Simulation summary

HSE06 predicts that the (11-20) NaF3 surface (R-3m) (7.4 Å film) has an average nearest-neighbor distance of 1.822 Å, a film thickness t from the outermost nuclear positions of 5.540 Å and a shortest nearest-neighbor distance of 1.671 Å.

r²SCAN gives the (1 1 0) TiRu5Al4 surface (P4/mmm) (8.5 Å film) an average nearest-neighbor distance of 2.566 Å, a film thickness t from the outermost nuclear positions of 6.402 Å and a shortest nearest-neighbor distance of 2.545 Å.

r²SCAN+rVV10 gives an isolated sheet of ScGeSe3 (Cmc2_1) (1 layer) an average nearest-neighbor distance of 2.559 Å, an out-of-plane distance between the outermost atoms of 6.383 Å, an a-axis length of 3.763 Å and a unit-cell parameter b of 6.715 Å.

r²SCAN gives the (0 1 0) La3SnSb2 surface (Immm) (9.7 Å film) an average nearest-neighbor distance of 3.224 Å, a film thickness t from the outermost nuclear positions of 6.661 Å and a shortest nearest-neighbor distance of 3.192 Å.

r²SCAN predicts that the (11-20) ZrAgAl surface (P6_3/mmc) (9.1 Å film) has an average nearest-neighbor distance of 2.743 Å, a film thickness t from the outermost nuclear positions of 6.984 Å and a shortest nearest-neighbor distance of 2.555 Å.

r²SCAN predicts that the (110) surface of ScPtAgIn (F-43m) (9.3 Å film) has an average nearest-neighbor distance of 2.749 Å, a film thickness t from the outermost nuclear positions of 7.820 Å and a shortest nearest-neighbor distance of 2.665 Å.

HSE06 gives the (1 0 0) In2Al3P2As3 surface (C2) (18.2 Å film) an average nearest-neighbor distance of 2.446 Å, a film thickness t from the outermost nuclear positions of 17.66 Å and a shortest nearest-neighbor distance of 2.343 Å.

HSE06 gives the (001) surface of Ba2Ag2S2Se (C2/m) (11.9 Å film) an average nearest-neighbor distance of 2.729 Å, a film thickness t from the outermost nuclear positions of 9.517 Å and a shortest nearest-neighbor distance of 2.529 Å.

r²SCAN predicts that the (1 0 1) ZrW4Mo5 surface (P4/mmm) (6.2 Å film) has an average nearest-neighbor distance of 2.571 Å, a film thickness t from the outermost nuclear positions of 5.569 Å and a shortest nearest-neighbor distance of 2.513 Å.

r²SCAN gives the (1 0 0) Ta2MoSi2 surface (P4/mbm) (13.1 Å film) an average nearest-neighbor distance of 2.505 Å, a film thickness t from the outermost nuclear positions of 11.79 Å and a shortest nearest-neighbor distance of 2.407 Å.

r²SCAN predicts that the (11-20) BaLaTe2 surface (R-3m) (4.6 Å film) has an average nearest-neighbor distance of 3.166 Å, a film thickness t from the outermost nuclear positions of 2.642 Å and a shortest nearest-neighbor distance of 3.101 Å.

r²SCAN gives the (010) surface of TaWMo2 (Immm) (6.7 Å film) an average nearest-neighbor distance of 2.711 Å, a film thickness t from the outermost nuclear positions of 4.518 Å and a shortest nearest-neighbor distance of 2.683 Å.

r²SCAN predicts that the (11-20) ZrNb3Al2C2 surface (P3m1) (7.8 Å film) has an average nearest-neighbor distance of 2.284 Å, a film thickness t from the outermost nuclear positions of 6.625 Å and a shortest nearest-neighbor distance of 2.044 Å.

r²SCAN predicts that the (1 1 0) SrCa2Au3 surface (P4/mmm) (5.1 Å film) has an average nearest-neighbor distance of 2.949 Å, a film thickness t from the outermost nuclear positions of 2.957 Å and a shortest nearest-neighbor distance of 2.899 Å.

r²SCAN gives the (0 0 1) MnGaSi surface (I4/mmm) (9.2 Å film) an average nearest-neighbor distance of 2.416 Å, a film thickness t from the outermost nuclear positions of 6.534 Å and a shortest nearest-neighbor distance of 2.344 Å.

r²SCAN gives the (001) surface of TaV5W6 (Immm) (6.5 Å film) an average nearest-neighbor distance of 2.647 Å, a film thickness t from the outermost nuclear positions of 4.387 Å and a shortest nearest-neighbor distance of 2.603 Å.

PBEsol predicts that a (11-20) film of LiCrSe2 (about 7 Å thick ({110} on the underlying cubic axes), with K for the outermost Li) has an average nearest-neighbor distance of 2.508 Å, an out-of-plane distance between the outermost atoms of 7.030 Å and a distance from a substituent to the closest unsubstituted atom of the slab of 3.163 Å.

r²SCAN gives the (10-10) surface of Mg6Ir2Ag (P-3m1) (7.9 Å film) an average nearest-neighbor distance of 2.615 Å, a film thickness t from the outermost nuclear positions of 6.475 Å and a shortest nearest-neighbor distance of 2.564 Å.

r²SCAN gives the (0 1 0) TaNbNi2Al4 surface (Cm) (3.8 Å film) an average nearest-neighbor distance of 2.482 Å, a film thickness t from the outermost nuclear positions of 2.782 Å and a shortest nearest-neighbor distance of 2.411 Å.

r²SCAN gives the (0 1 0) Th2Al2C3 surface (Pnnm) (17.3 Å film) an average nearest-neighbor distance of 2.161 Å, a film thickness t from the outermost nuclear positions of 15.13 Å and a shortest nearest-neighbor distance of 1.938 Å.

HSE06 predicts that the (1 0 0) BaMg2As2 surface (I4/mmm) (8.6 Å film) has an average nearest-neighbor distance of 2.712 Å, a film thickness t from the outermost nuclear positions of 6.987 Å and a shortest nearest-neighbor distance of 2.516 Å.

r²SCAN gives the (1 0 0) Cd2SnGeP4 surface (I-4) (8.7 Å film) an average nearest-neighbor distance of 2.387 Å, a film thickness t from the outermost nuclear positions of 8.686 Å and a shortest nearest-neighbor distance of 2.204 Å.

PBEsol gives the (0 0 1) CsKO surface (C2/m) (13.5 Å film) an average nearest-neighbor distance of 2.632 Å, a film thickness t from the outermost nuclear positions of 12.48 Å and a shortest nearest-neighbor distance of 2.576 Å.

PBEsol predicts that a (001) thin film of Nb2Ru (about 10 Å thick, with Al for the outermost Nb) has an average nearest-neighbor distance of 2.642 Å, an out-of-plane distance between the outermost atoms of 7.441 Å and a distance from a substituent to the closest unsubstituted atom of the slab of 2.590 Å.